Simulation summary

| formula | space group | functional | remark | V/N [Å³ per atom] |
|---|---|---|---|---|
| AuNi5 | Cmmm | HSE06 hybrid DFT | doubtful: the cell isn't fully relaxed | 12 |